DFT results

formula & space group & system & measured & theory & remark & result \\
\hline
zirconium pyrophosphate (ZrP$_2$O$_7$) & Pnnm, #58 & (001) face, slab thickness = 10.9 Å & - & TASK & - & theoretical band gap 3.96 eV \\
Ti$_2$PtSiGe & Pmc2$_1$, #26 & - & - & BLYP & - & D(E) averaged from about 0.4 eV below to about 0.4 eV above E$_F$ 0.687 states/eV per atom \\
Y-124 (Ba$_2$YCu$_4$O$_8$) & Cmmm, #65 & point defect Co$_{\mathrm{Cu}}$ (site 1 of 2), x_Co = 12.5% & - & MS1 & - & D(E) averaged from about 0.4 eV below to about 0.4 eV above E$_F$ 0.214 states/eV per atom; electron spin polarization in an energy window around E$_F$ -3.86 %; cell spin magnetic moment 2.257 Bohr magnetons; maximum local spin moment 1.791 Bohr magnetons \\
tin disulfide (SnS$_2$) & R$\bar{3}$m, #166 & point defect Zr$_{\mathrm{Sn}}$ (site 1 of 2), 1 out of 12 & SnS2 (P-3m1): band gap = 2.1 eV (n-type) & DD-r2SCANH & - & theoretical max. energy gap near E$_F$ 1.867 eV; theoretical gap between the highest occupied and lowest unoccupied levels 1.867 eV \\
intermetallic Rh$_7$Pt$_5$ & C2/m, #12 & point defect Au$_{\mathrm{Rh}}$ (next to 5 Pt and 7 Rh), 1 out of 21 & - & PBEsol & - & cell parameter a 11.55 Å; b-axis length 3.838 Å; lattice parameter c 8.615 Å; mean distance between the dopant and its 12 nearest neighbours 2.745 Å; relative change in mean atomic volume 0.678 % \\
intermetallic La$_5$Zn$_4$Al(110) surface & P4/mmm, #123 & slab thickness = 10.4 Å & - & HSE12 & - & theoretical band gap 0.00 eV \\
Sn$_2$Ge$_2$S$_3$Se$_5$ & Pm, #6 & sheet, number of layers: 3 & - & HSE06+D3 & - & ⟨d$_{NN}$⟩ 2.498 Å; thickness between the outermost atoms 15.54 Å; average spacing between neighboring layers 6.238 Å \\
GaAl$_3$As$_2$Sb$_2$ & R3m, #160 & point defect Sn$_{\mathrm{As}}$ (next to 4 Al), 1 out of 8 & - & r2SCAN & - & cell parameter a 4.212 Å; lattice parameter c 41.50 Å; mean distance between the dopant and its 4 nearest neighbours 2.623 Å; relative change in mean atomic volume 1.681 % \\
Cs2NbSeCl5 & I4mm & Br substituting for Se, 1 in 4 & - & HSE06 & - & theoretical gap between the highest occupied and lowest unoccupied levels 1.520 eV; cell spin magnetic moment 1 Bohr magnetons; maximum local spin moment 0.784 Bohr magnetons \\
ordered Ba$_{0.75}$Sr$_{0.25}$ & Cmcm, #63 & - & - & vdW-DF-cx & - & D(E) averaged from about 0.2 eV below to about 0.2 eV above E$_F$ 0.861 states/eV per atom \\
AgCuAl4 & P3m1 & (11-20) surface, 8.5 Å film & - & PBEsol & - & surface energy γ 1.18 J m⁻² \\
hafnium disilicide (HfSi$_2$) & P6$_2$22, #180 & (0001) face, slab thickness = 11.3 Å & bulk HfSi2 (Cmcm): band gap = 0 eV (metallic, no gap) & HSE06 & - & theoretical band gap 0.00 eV \\
Zn$_2$GeSiAs$_4$ & P1, #1 & - & - & PET-OMat-S (machine-learned potential) & - & formation energy per atom -0.13 eV/atom \\
intermetallic YScAg$_4$(100) surface & Cmmm, #65 & slab thickness = 7.6 Å & - & HSE06 & doubtful: it includes the strain energy of another functional's geometry & surface energy γ 1.08 J m⁻² \\
Zr$_4$TaN$_4$ (zirconium tantalum nitride) & I4/m, #87 & - & - & HSE06 & - & D(E) averaged from about 0.4 eV below to about 0.4 eV above E$_F$ 0.243 states/eV per atom \\
intermetallic BaCu$_2$Al$_3$ & P6/mmm, #191 & point defect Al$_{\mathrm{i}}$ (q = 0), supercell size: 36 atoms, reference: pure elements & - & PET-OMat-S (machine-learned potential) & doubtful: a label or description may not fit the structure that was computed & defect formation enthalpy ΔH$_f$ 1.67 eV \\
Ga$_4$BAs$_5$ & R3m, #160 & point defect V$_{\mathrm{B}}$ (q = 0), supercell size: 40 atoms, reference: pure elements & - & r2SCAN & doubtful & defect formation enthalpy ΔH$_f$ 0.57 eV \\
CdGaNO(110) surface & Pca2$_1$, #29 & slab thickness = 8.9 Å & - & optB86b-vdW & - & electron affinity (EA) 4.76 eV \\
Zr5ScSn2 & I4/mmm & - & - & r2SCAN & - & bulk modulus K 99 GPa \\
Rb3KAg2Sb2 & Pm & Te substituting for Sb (site 2 of 2), 1 in 8 & - & SevenNet-l3i5 (machine-learned potential) & - & substitutional energy -1.08 eV \\
In$_2$AlP$_2$As & Cm, #8 & point defect In$_{\mathrm{Al}}$ (q = 0), supercell size: 36 atoms, reference: pure elements & - & mBEEF & doubtful: it includes the strain energy of another functional's geometry & defect formation enthalpy ΔH$_f$ 0.88 eV \\
intermetallic Ta$_4$Nb$_4$Mo(100) surface & I4/mmm, #139 & slab thickness = 9.8 Å & - & HSE06 & - & D(E) averaged from about 0.2 eV below to about 0.2 eV above E$_F$ 0.746 states/eV per atom \\
Sc$_6$S$_5$ (scandium sulfide) & C2/m, #12 & (110) face, slab thickness = 5.2 Å & - & r2SCAN & - & D(E) averaged from about 0.2 eV below to about 0.2 eV above E$_F$ 0.759 states/eV per atom \\
Ta6W5Ru & Immm & neutral Ru-on-W antisite (site 3 of 3), 24-atom cell, from the pure elements & - & PBEsol & doubtful: it relaxed to a cell whose proportions differ from the given one's by over 8% & defect formation enthalpy ΔH$_f$ -0.74 eV \\
LiBaGaP$_2$ (lithium barium gallium phosphide) & C2/m, #12 & (100) face, slab thickness = 10.8 Å & - & PBEsol & - & electron affinity (EA) 2.86 eV \\
intermetallic Pd$_2$CuAl$_4$ & P4/mmm, #123 & point defect Cd$_{\mathrm{Al}}$, 1 out of 16 & - & PBEsol & - & D(E) averaged from about 0.4 eV below to about 0.4 eV above E$_F$ 0.309 states/eV per atom \\
Tl2O6BrCl & R3m & - & - & HSE12 & doubtful & electron effective mass 0.93 m_0 \\
BaTi4S8 & R-3m & Se substituting for S (site 1 of 2), 12.5% Se & - & v2-sregTM & - & D(E) averaged from about 0.4 eV below to about 0.4 eV above E$_F$ 0.552 states/eV per atom \\
D019 Mg$_3$Y & - & point defect H$_{\mathrm{i}}$ (q = 0), calculated in a cell of 24 atoms & - & rSCAN & - & D(E) averaged from about 0.4 eV below to about 0.4 eV above E$_F$ 0.644 states/eV per atom \\
TaNb3C4 & Pm-3m & - & - & PBEsol & - & formation energy per atom -0.65 eV/atom \\
CsRbH$_2$Cl$_4$(100) surface & I422, #97 & slab thickness = 10.7 Å & - & r2SCAN & - & surface energy γ 0.12 J m⁻² \\
YScN$_2$ (yttrium scandium nitride) & I4$_1$/amd, #141 & (110) face, slab thickness = 13.3 Å & - & HSE06 & - & surface energy γ 2.31 J m⁻² \\